Calculated properties

At the r²SCAN level, tetragonal Fe₂OTe₃Zn₂ in P-4m2, #115 shows an electron band mass of 1.70 mₑ.